Q: What does r2SCAN+rVV10 give for the reaction CH3* + H* → CH2* + H2(g) (elimination from an adsorbed fragment; the group's H leaves with the other site's H, and its C atom bonds to that site) at two neighbouring atoms of a step's edge (Si-CH3 and Si-H) on otherwise H-terminated 4H-SiC(000-1) with bilayer steps (slab model with a 2.62 nm² lateral cell)?
A: The formed C-Si bond length in the final state (FS) is 2.00 Å.